Compound & Symmetry & Case & Method & Remark & Result & expt. \\
\hline
ThGe2 & Cmcm & - & DFT (r2SCAN) & - & density 8.86 g/cc; formation energy ΔE$_{cp}$ relative to the most competing phases 23 meV per atom; cohesive energy per atom 5.22 eV per atom; DOS at E$_F$ 0.33 per eV per atom & density 8.66 g/cm³ (ZrSi2 type, X-ray) \\
GaAlN$_2$ & Pna2$_1$, No. 33 & - & BSE on r2SCAN & - & X-ray linear dichroism (XLD) at the nitrogen K edge 2.17 Mb; energy of the first N K-edge peak below the conduction band minimum (BSE) -1.1 eV & - \\
Cd$_2$SnSiP$_4$ & I$\bar{4}$, No. 82 & - & r2SCANh & - & net magnetic moment μ 0.0 Bohr magnetons per atom & - \\
tricalcium aluminate & I4/mmm, No. 139 & temperature: 600 & hybrid DFT (HSE06) & - & lattice thermal conductivity along the c axis at 600 K (BTE, HSE06) 2.54 W/mK & - \\
Li$_{12}$Mg$_6$Ga & R$\bar{3}$, No. 148 & - & r2SCAN+rVV10 & - & rigidity modulus 14 GPa; modulus of elasticity in tension 34 GPa & - \\
CdInAsS & R3m & - & phonons at Γ and the response to a field (r2SCAN+rVV10) & - & AMSET input static dielectric constant ε$_0$ 12.1; effective energy of the polar optical phonons 33 meV & - \\
Fe$_7$Ga & I4/mmm, No. 139 & - & r2SCAN+rVV10, for the best-conducting or the mean polarisation & above a zero of ε1 at 2.54 eV that is too damped to count & lowest plasmon resonance energy (max-conductivity or avg. polarization) 16.31 eV & - \\
ZnInAsTe & Pmm2, No. 25 & temperature: 300 & DFT (r2SCAN) & - & lattice thermal conductivity along the c axis at 300 K (BTE, r2SCAN) 7.82 W/mK & - \\
Zn2Al2S5 & P21 & - & DD-r2SCANH with spin-orbit coupling & - & difference between the lowest direct and fundamental band gaps (E$_{dir}$ − E$_g$) in DD-r2SCANH 0.00 eV & - \\
Cu$_3$Zn(P$_2$O$_7$)$_2$ & P1, No. 1 & - & r2SCAN+U & - & density 4.08 g/cc; formation energy ΔE$_{cp}$ relative to the most competing phases 4 meV per atom & - \\
SmRhSn & P$\bar{6}$2m, No. 189 & (11$\bar{2}$1) surface plane & DFT (r2SCAN) & - & specific surface energy 1.1 J/m^2 & - \\
LaIrGe3 & I4mm & - & DFT (r2SCAN) & - & rigidity modulus 55 GPa; modulus of elasticity in tension 142 GPa & - \\